First-principles data

We ran HISS on Pb2SnSSe2 (P-3m1) (remark: doubtful) and found that its effective mass of electrons is 0.14 m_e.
When InGa3AlAs5 (Imm2) is calculated with PET-OMat-S (machine-learned potential), the average volume per atom is 24.9 Å^3/atom.